Calculated properties

- alpha-Al2O3 in R-3c, Hf on Al's site next to Zn on Al's site, charge -1, spin 1/2, about C1 symmetry, nucleus: O with 3 Al at 1.82 to 1.94 Å and 1 Hf at 2.08 Å, 2.08 Å from the atom with the most spin: r²SCAN on HSE06 geometries (remark: in a test radical the isotropic part was over 25% off the all-electron value) ¹⁷O isotropic hyperfine coupling constant -3.09 MHz, uniaxial hyperfine constant b of the oxygen-17 nucleus (A∥ = a + 2b) -5.45 MHz
- monoclinic HfO$_2$, complex formed by an yttrium substitutional on hafnium and a zirconium substitutional on hafnium, charge 0, spin 1/2, about C1 symmetry, nucleus: O with 3 Hf at 2.04 to 2.16 Å, 2.74 Å from the atom with the most spin: r²SCAN on HSE06 geometries (remark: in a test radical the isotropic part was over 25% off the all-electron value) ¹⁷O isotropic hyperfine coupling constant -14.7 MHz, uniaxial hyperfine constant b of the oxygen-17 nucleus (A∥ = a + 2b) -14.0 MHz